{"compound": "CdTe (F-43m) at a substitutional In doping level of 4.5×10²⁰ cm⁻³ (Cd-site dopant fraction x = 3.12%)", "system": "periodic array of neutral dopants, at the undoped r2SCAN+rVV10 lattice, no spin-orbit coupling", "method": "r2SCAN meta-GGA", "remark": "not checked against measurements; its carriers are neither clearly free nor bound", "mean energy of the majority-spin In s level in the conduction band (above the valence band edge) [eV]": 1.61, "bottom of the majority-spin In s level in the conduction band (above the valence band edge) [eV]": 1.52, "top of the majority-spin In s level in the conduction band (above the valence band edge) [eV]": 1.66, "filling of the majority-spin In s level in the conduction band [%]": 80, "share on In of the majority-spin In s level in the conduction band [%]": 33}